When WCo₄Ti₅ (space group P4/mmm, #123) is calculated with r²SCAN (remark: doubtful: two programs disagree under PBEsol), the refractive index at 589 nm is 3.811, the extinction coefficient at 589 nm is 2.976 and the extinction coefficient at 193 nm is 2.470.
When V₅MoSi₂ (space group P4̄m2, #115) is calculated with PBEsol (remark: doubtful), the refractive index at 589 nm is 3.726, the extinction coefficient at 589 nm is 3.554 and the extinction coefficient at 193 nm is 2.178.
When W₅Mo₇ (space group P2/m, #10) ((001)-plane biaxial strain: -1%) is calculated with r²SCAN (remark: doubtful), the refractive index at 589 nm is 3.805.
We ran MGGAC on hexagonal titanium diboride (remark: doubtful) and found that its refractive index at 589 nm is 3.359.